chlorine-passivated Si(100)-2×1 surface with one chlorine atom on each dimer atom, etch step (*Si)2(*SiCl)Si• + CF4(g) → (*Si)2(*SiCl)SiF + CF3(g) (the dangling bond taking F from CF4), 1.18 nm² cell by HSE06-D3(BJ)//r²SCAN+rVV10 (remark: not checked against measurements) -> E_ads of the reactant (negative if bound) -0.13 eV, E(separated products) − E(separated reactants) -0.08 eV, adsorbed product complex energy with respect to the isolated reactants -0.21 eV, E_des of the gaseous product 0.13 eV
Si₀.₅Ge₀.₅(100)-(2×1), with one H on each dimer atom, etch step (*Ge)2Ge(OH)2 + H2O(g) → (*Ge)Ge(OH)3 + *GeH (H2O breaking the Ge-Ge back bond; once the site has reacted with 1 H2O), 1.22 nm² cell by rev-vdW-DF2//r²SCAN+rVV10 (remark: not checked against measurements; one random arrangement of the alloy) -> reactant adsorption energy before reaction (negative means binding) -0.47 eV, reaction energy referenced to the separated reactants 0.25 eV
bare α-quartz SiO2(0001), closed by siloxane bridges, etch step (*O)4Si + HF(g) → (*O)3SiF + *OH (HF breaking the Si-O back bond), 1.44 nm² cell by ωB97M-V//r²SCAN+rVV10 (remark: not checked against measurements) -> reactant adsorption energy before reaction (negative means binding) -0.23 eV, reaction energy referenced to the separated reactants 1.03 eV
β-phase Si₃N₄(0001) with mixed surface termination, 6.0 NH₂ plus 6.0 NH per nm², etch step (*N)SiF3 + H2O(g) → *NH + SiF3(OH)(g) (H2O breaking the last Si-N back bond; once the site has reacted with 2 HF; the site also has a dative bond), 1.50 nm² cell by RPBE//r²SCAN+rVV10 (remark: not checked against measurements; the reference surface relaxed to a lower form) -> reactant adsorption energy before reaction (negative means binding) -0.06 eV, E_rxn, isolated reactants to isolated products -0.69 eV, final-state energy before desorption, relative to the separated reactants -0.76 eV, energy change on desorption of the gaseous product 0.07 eV
H-terminated Ge(111), reaction SiH2Cl2(g) + H* → SiHCl2* + H2(g) (exchange with a surface group; the two bonds swap partners) at a surface Ge atom, 1.25 nm² cell by HSE06-D3(BJ)//r²SCAN+rVV10 (remark: not checked against measurements) -> reactant adsorption energy (negative if bound) -0.35 eV, energy of reaction between isolated reactants and isolated products -0.57 eV, product-complex energy relative to the separated reactants (products adsorbed, not yet desorbed) -0.63 eV, ΔE_des of the gaseous product 0.06 eV